Compound & System & Method & Remark & Result \\
\hline
hexagonal GaN & pair made of the N self-interstitial and the N self-interstitial, in its lowest form at each charge & r2SCAN & not checked against measurements & minimum eigenvalue of the elastic dipole tensor P(q = +1), electron chemical potential at the VBM (positive for a defect that expands the host) 9.1 eV; intermediate principal double-force moment of the defect (elastic dipole, positive = expansive), charge +1, Fermi level at the top of the valence band 19.9 eV; maximum eigenvalue of the elastic dipole tensor Pij for q = +1 and EF = E_VBM (positive = expansive) 44.4 eV \\
antipolar Pbca phase of Hf₀.₅Zr₀.₅O₂ with La substituted on 6.25% of the cation sites and 1.56% of the O sites vacant for charge compensation & clamped to the polar phase's (111) plane at -1% biaxial strain, in its own lowest orientation, one quasi-random Hf15Zr15La2O63 cell & HSE06 on r²SCAN+rVV10 geometries & not checked against measurements & energy referenced to the polar Pca21 film -2.2 meV per formula unit \\
m-HfO₂ & S incorporated on the O sublattice, charge +3, spin 1/2, on the O site with 3 Hf at a mean 2.08 Å, about C1 symmetry, nucleus: O with 3 Hf at 2.06 to 2.15 Å, 2.53 Å from the atom with the most spin & r²SCAN on HSE06 geometries & this charge is never the stable one & ¹⁷O nuclear quadrupole coupling e²Qq/h 1.22 MHz; integrated spin magnetization in the atom's Voronoi volume 0.093 electrons \\
clean C54-TiSi₂(001) & reaction Ru(EtCp)(NC4H4) → C11H12NRu* + H* (by C-H scission; Ru(EtCp)(NC4H4) = (ethylcyclopentadienyl)(pyrrolyl)ruthenium), 1.57 nm² cell, gas at 10 Pa & transition-state theory on r²SCAN+rVV10 & this method missed its lab check on sticking probabilities; assumes that the H is carried off; other bonds change too; the adsorbed molecule has a nearly broken bond; the slab has a lower form & log10 of the site-normalised net rate (s⁻¹) at 150 °C, parallel reactions not considered 2.5; log10 of the site-normalised net rate (s⁻¹) at 250 °C, parallel reactions not considered 4.0; log10 of the site-normalised net rate (s⁻¹) at 350 °C, parallel reactions not considered 4.1; log10 of the site-normalised net rate (s⁻¹) at 450 °C, parallel reactions not considered 4.1 \\
aqueous [MoO2F2(H2O)2] & distorted octahedral, singlet & B3LYP-D4/C-PCM with no outer waters & - & length of the O–H bond to the most positive H atom 0.972 angstrom; zero point energy EZP 156.8 kJ/mol; number of atoms directly bonded to the molybdenum atom 6 \\
wurtzite-phase Al₀.₆₇Sc₀.₃₃N (0001) layer between two grounded Zr-terminated ZrN (111) contacts & 8 cation planes thick, ordered alloy with zigzag chains of the rarer cation, rock-salt ZrN strained to fit the film, abrupt single-domain model, at the interface that the polarization points away from & r²SCAN+rVV10 & not checked against measurements & areal density of contacts between nitrogen in the film and zirconium in the electrode 10.9 per nm²; closest N(film)···Zr(electrode) contact 2.12 angstrom; average N(film)–Zr(electrode) contact distance 2.17 angstrom; areal density of contacts between scandium in the film and zirconium in the electrode 10.9 per nm²; closest Sc(film)···Zr(electrode) contact 3.23 angstrom; average Sc(film)–Zr(electrode) contact distance 3.24 angstrom \\
zinc- and titanium-codoped wurtzite AlN, with 8.33% and 8.33% of cation sites occupied, respectively & (0001) film at +2% biaxial strain, one quasi-random Al40Zn4Ti4N48 cell, single domain & r2SCAN & not checked against measurements & stiffness matrix element C11 340 GPa; stiffness matrix element C12 116 GPa; stiffness matrix element C13 110 GPa; stiffness matrix element C33 275 GPa; stiffness matrix element C44 117 GPa \\
α-cristobalite SiO₂(101) terminated by 4.9 non-geminal single silanol groups per nm² & reaction O-Zr(NMe2)3* + H → O-Zr(NMe2)2* + HNMe2 (ligand's removal by a hydrogen atom; following O-H* + Zr(NMe2)4 → O-Zr(NMe2)3* + HNMe2; the grafted Zr is bonded to one O and one OH of the surface), 1.63 nm² cell & r²SCAN+rVV10 & not checked against measurements; an electron probably moves on adsorption; the surface has already gained unpaired spins & adsorption energy of the reactant before it reacts (negative values mean binding) -0.65 eV \\
two-atom system of uncharged Pd and I in free space & lowest electronic state found, classical scattering by the repulsive part of the potential, by centre-of-mass energy & scalar-relativistic MP2 & not checked against measurements & momentum transfer cross-section σmt at a collision energy of 100 eV 5.32 Å² \\
an isolated pair of neutral Ag and Bi atoms & lowest electronic state found, relative to the separate atoms & scalar-relativistic PBE0 & not checked against measurements; lacks spin-orbit coupling, which matters here & energy relative to the separated atoms at R = 2 Å 2.770 eV; energy relative to the separated atoms at R = 2.2 Å -0.013 eV; energy relative to the separated atoms at R = 2.4 Å -1.125 eV \\
amorphous In-Ga mixed oxide with a molar In-to-Ga ratio of 1:1 & In atom (bonded to 5 O; 3.23 Å from the defect) at interstitial H (charge -1; as a hydroxyl; nearest metals Ga at 2.4 Å, Ga at 2.4 Å, Ga at 2.6 Å, In at 2.9 Å and In at 3.1 Å) & r2SCAN & not checked against measurements; a learned potential made the glass; it may ionize in a larger cell; metals trap two of the electrons, and in HSE06 such forms are almost never as stable as charge +1; includes a lasting rearrangement of the glass; without the cell's charged background, about 0.2 eV higher per unit of positive charge; with the core hole its sign may differ & initial-state In 1s core-level binding energy shift relative to the In average in the defect-free film 0.45 eV; initial-state ΔBE(In 1s) vs. the same atom without the defect -0.19 eV \\
CO adsorbed on Mo(110) with an O precoverage of 10.7 nm⁻² & 1.12 nm² cell & RPBE//rev-vdW-DF2 & the same calculation in rev-vdW-DF2 missed its lab check on clean surfaces; the layer has a lower arrangement that the search missed & adsorption energy ΔE_ads (exothermic negative) -1.26 eV; change in adsorption energy relative to the clean surface (positive = weaker binding) 0.19 eV \\